crystal & space group & functional & formation energy from the elements [eV/atom] & observed \\
\hline
Cu2CoMnS4 & I-42m & r²SCAN & -0.54 & - \\
IrFe$_{3}$Y$_{2}$ & R$\bar{3}$m, no. 166 & GGA-PBE & -0.33 & - \\
Mn$_{3}$CuCsS$_{4}$ & Ima2, no. 46 & GGA-PBE & -0.76 & - \\
titanium trisulfide & P2$_{1}$/m, no. 11 & HSE & -1.09 & - \\
SrAgSF & P4/nmm & HSE & -2.17 & - \\
KCrSnO4 & Pm & r²SCAN+U & -2.09 & - \\
K$_{2}$SiN$_{2}$ & Ibam, no. 72 & r²SCAN+rVV10 & -0.76 & - \\
SrFrSb & P6$_{3}$/mmc, no. 194 & r²SCAN+rVV10 & -0.85 & - \\
CdNa$_{2}$S$_{2}$ & I4$_{1}$/acd, no. 142 & r²SCAN & -0.81 & - \\
yttria & Pbcn, no. 60 & r²SCAN & -3.81 & Y2O3 (C): formation enthalpy -1905.3 kJ/mol, or -3.9494 eV/atom (298 K) \\
Lu2NpSc2Pt5 & Cmcm & r²SCAN & -1.25 & - \\
thorium oxyfluoride & P6$_{3}$/m, no. 176 & r²SCAN & -4.26 & ThOF2 (phase not stated): formation enthalpy -398.8 kcal/mol \\
potassium bromate & R3m, no. 160 & r²SCAN & -0.67 & formation enthalpy -360.2 kJ/mol (298 K) \\
MgCu4Sn-type Ni$_{4}$MgLu & - & GGA-PBEsol & -0.41 & - \\
AlCsTeS & C2, no. 5 & HSEsol & -1.20 & - \\
barium telluride & Cmcm, no. 63 & GGA-PBE & -1.71 & BaTe (Fm-3m): formation enthalpy -269.6 kJ/mol \\